| compound | symmetry | system | functional | remark | result |
|---|---|---|---|---|---|
| Zr6RuBi2 | P31m, trigonal | point defect Ta_{Zr} (13-fold site), 1 out of 18 | r2SCAN-L | - | density of states N(E) averaged over approximately EF ± 0.4 eV 0.889 states/eV per atom |
| Sr3MgAg8 | Cm, monoclinic | point defect Mg_{Sr}⁰ (next to 12 Ag, 3 Mg and 1 Sr), calculated in a cell of 36 atoms | optB88-vdW | - | density of states N(E) averaged over approximately EF ± 0.4 eV 0.471 states/eV per atom |
| Ta4SnC2As | P-6m2 | - | HSE06 | - | density of states N(E) averaged over approximately EF ± 0.4 eV 0.329 states/eV per atom |
| Ca3Ag8Ga | Cm | neutral Ca vacancy (next to 12 Ag, 3 Ca and 1 Ga), 36-atom cell | r2SCAN | - | density of states N(E) averaged over approximately EF ± 0.4 eV 0.401 states/eV per atom |
| Fe2GaSi | P4/mmm, tetragonal | point defect In_{Si}, 1 out of 8 | PBEsol | - | density of states N(E) averaged over approximately EF ± 0.4 eV 0.888 states/eV per atom; spin polarization near the Fermi level -17.80 %; maximum atom-resolved spin moment 0.266 Bohr magnetons |
| Hf2ZrTiTe8 | - | point defect V_{Te}⁰ (next to 2 Hf and 1 Ti) in a sheet, calculated in a cell of 36 atoms | r2SCAN | - | density of states N(E) averaged over approximately EF ± 0.4 eV 0.411 states/eV per atom |
| Au3Ag9Sn4 | P3m1 | - | optPBE-vdW | - | density of states N(E) averaged over approximately EF ± 0.4 eV 0.349 states/eV per atom |
| HfTaNb6 | Amm2 | - | HISS | - | density of states N(E) averaged over approximately EF ± 0.4 eV 0.971 states/eV per atom |
| Ga3S4 | I41/amd | neutral Ga vacancy (4-fold site), 28-atom cell | r2SCAN | - | density of states N(E) averaged over approximately EF ± 0.4 eV 0.129 states/eV per atom |
| Mg4Au3Bi | R-3m, rhombohedral | - | AM05 | - | density of states N(E) averaged over approximately EF ± 0.4 eV 0.298 states/eV per atom |
| V7Ni | I4/mmm | Co substituting for Ni, 1 in 4 | HSE06 | - | density of states N(E) averaged over approximately EF ± 0.4 eV 0.723 states/eV per atom |
| AuAg2 | Fddd | - | PBEsol | - | density of states N(E) averaged over approximately EF ± 0.4 eV 0.289 states/eV per atom |
| Ir2AuZn3 | P4/mmm, tetragonal | - | optB86b-vdW | - | density of states N(E) averaged over approximately EF ± 0.4 eV 0.358 states/eV per atom |
| Ca4Pt3 | R-3m, rhombohedral | point defect V_{Ca}⁰ (5-fold site), calculated in a cell of 28 atoms | HSEsol | - | density of states N(E) averaged over approximately EF ± 0.4 eV 0.278 states/eV per atom |
| BaCu2GaS4 | I-42m, tetragonal | point defect Ga_{S}⁰, calculated in a cell of 32 atoms | r2SCAN | - | density of states N(E) averaged over approximately EF ± 0.4 eV 0.297 states/eV per atom |
| Fe6CoNi3 | P4mm, tetragonal | point defect Pt_{Ni} (site 3 of 3), x_Pt = 16.7% | PBEsol | - | density of states N(E) averaged over approximately EF ± 0.4 eV 1.122 states/eV per atom; spin polarization near the Fermi level -13.04 %; M_tot per cell 36.29 Bohr magnetons; maximum atom-resolved spin moment 2.654 Bohr magnetons |
| Pt3B2 | R-3c, rhombohedral | point defect N_{B}, 1 out of 16 | AM05 | - | density of states N(E) averaged over approximately EF ± 0.4 eV 0.226 states/eV per atom |
| Ca2Pt6Si3 | P31m | - | r2SCAN+SOC | - | density of states N(E) averaged over approximately EF ± 0.4 eV 0.368 states/eV per atom |
| Fe4Co3NiB4 | Amm2, orthorhombic | - | LDA | - | density of states N(E) averaged over approximately EF ± 0.4 eV 1.060 states/eV per atom; spin polarization near the Fermi level -19.92 %; maximum atom-resolved spin moment 1.382 Bohr magnetons |
| TiW3N4 | Imm2, orthorhombic | point defect V_{N}⁰ (next to 2 Ti and 4 W), calculated in a cell of 32 atoms | HSE06 | - | density of states N(E) averaged over approximately EF ± 0.4 eV 0.279 states/eV per atom |
| PtPd3In4 | R3, rhombohedral | - | HSE12s | - | density of states N(E) averaged over approximately EF ± 0.4 eV 0.235 states/eV per atom |
| K2RuBr6 | C2/m, monoclinic | point defect V_{K}⁰, calculated in a cell of 36 atoms | PBEsol | - | density of states N(E) averaged over approximately EF ± 0.4 eV 0.486 states/eV per atom; spin polarization near the Fermi level -70.41 %; M_tot per cell 9 Bohr magnetons; maximum atom-resolved spin moment 1.432 Bohr magnetons |
| CoNi7Si2Ge2 | Pm, monoclinic | - | rev-vdW-DF2 | - | density of states N(E) averaged over approximately EF ± 0.4 eV 0.454 states/eV per atom |
| RhPd3Te6 | R3, rhombohedral | point defect H_{i}⁰, calculated in a cell of 30 atoms | optB88-vdW | - | density of states N(E) averaged over approximately EF ± 0.4 eV 0.526 states/eV per atom |
| Sc5Ga2Sn | Fmmm, orthorhombic | - | PBEsol | - | density of states N(E) averaged over approximately EF ± 0.4 eV 1.099 states/eV per atom |
| Mg2Pt6B | Fm-3m | neutral B vacancy, 36-atom cell | r2SCAN+D3(BJ)-ATM | - | density of states N(E) averaged over approximately EF ± 0.4 eV 0.591 states/eV per atom |
| cubic BaNbO3 | - | - | optB88-vdW | doubtful | density of states N(E) averaged over approximately EF ± 0.4 eV 0.295 states/eV per atom |
| La8GeSe4S3 | R-3m, rhombohedral | point defect Ge_{i}⁰, calculated in a cell of 32 atoms | vdW-DF3-opt2 | - | density of states N(E) averaged over approximately EF ± 0.4 eV 0.455 states/eV per atom |
| YIrZn | Cmcm, orthorhombic | point defect Co_{Ir}, 1 out of 12 | PBEsol | - | density of states N(E) averaged over approximately EF ± 0.4 eV 0.517 states/eV per atom |
| antiperovskite tetramanganese nitride | - | point defect In_{Mn} (12-fold site), 1 out of 32 | AM05 | - | density of states N(E) averaged over approximately EF ± 0.4 eV 1.136 states/eV per atom; spin polarization near the Fermi level 7.03 %; M_tot per cell 90.6 Bohr magnetons; maximum atom-resolved spin moment 3.676 Bohr magnetons |
| SrCaIrRh3 | R3m, rhombohedral | - | optB88-vdW | - | density of states N(E) averaged over approximately EF ± 0.4 eV 1.106 states/eV per atom |
| T′-La438 | - | point defect Pb_{Ni} (site 2 of 2), 1 out of 6 | r2SCAN+rVV10 | - | density of states N(E) averaged over approximately EF ± 0.4 eV 0.092 states/eV per atom; spin polarization near the Fermi level 32.09 %; M_tot per cell 3.996 Bohr magnetons; maximum atom-resolved spin moment 0.877 Bohr magnetons |